DFT results

tetragonal Sb1 Se1 U1 (space group P4/nmm), (100) facet, d_slab = 6.1 Å | r²SCAN | vacuum work function 4.21 eV
rhombohedral C3 Cr2 Ti2 (space group R-3m), (10-11) facet, d_slab = 7.6 Å | r²SCAN (remark: doubtful) | vacuum work function 4.47 eV
hexagonal Ga1 Mg1 Pd1 (space group P-62m), (10-10) facet, d_slab = 8.5 Å | SOGGA | vacuum work function 4.23 eV
orthorhombic Al1 Ru3 Sc2 (space group Cmmm), (100) facet, d_slab = 4.3 Å | rev-vdW-DF2 | vacuum work function 3.95 eV
Se1 Te3 W2, 2D sheet | LDA (remark: doubtful) | vacuum work function 4.68 eV
monoclinic Se2 Te2 Ti1 Zr1 (space group Pm), 2D sheet, 1-layer-thick film | HSE06+D3(BJ) | vacuum work function 5.01 eV
Ti3In (space group Fm-3m), (110) surface, 6.9 Å film | AM05 (remark: doubtful: the cell's symmetry or starting geometry may have kept it from a lower structure) | vacuum work function 3.75 eV
monoclinic Au4 Cu1 Pd3 (space group C2/m), (010) facet, d_slab = 6.0 Å | GGA-PBEsol | vacuum work function 5.38 eV
cubic Al1 Mn2 Ti1 (space group Fm-3m), (110) facet, d_slab = 8.3 Å | GGA-PBEsol (remark: doubtful) | vacuum work function 4.66 eV
trigonal La1 N1 O2 Sc2 (space group P-3m1), (11-20) facet, d_slab = 4.8 Å | GGA-PBEsol | vacuum work function 2.56 eV
IrCu, (100) film, about 11 Å thick ({111} on the underlying cubic axes), with Pt for the outermost Cu | HISS | vacuum work function 5.54 eV
monoclinic Ca1 Cu2 Mg2 (space group C2/m), (001) facet, d_slab = 10.0 Å | HSE | vacuum work function 3.30 eV
monoclinic Ga1 Te5 Y6 (space group C2/m), (010) facet, d_slab = 12.8 Å | r²SCAN | vacuum work function 2.89 eV
tetragonal Au2 Pd1 Sn1 (space group I-4m2), (100) facet, d_slab = 6.1 Å | HSE | vacuum work function 4.70 eV
hexagonal Ga2 Pd1 Pt1 Zr2 (space group P-6m2), (11-20) facet, d_slab = 8.9 Å | optPBE-vdW | vacuum work function 4.69 eV
cubic Hf2 Mn1 Rh1 (space group Fm-3m), (110) facet, d_slab = 11.2 Å | GGA-PBEsol | vacuum work function 4.27 eV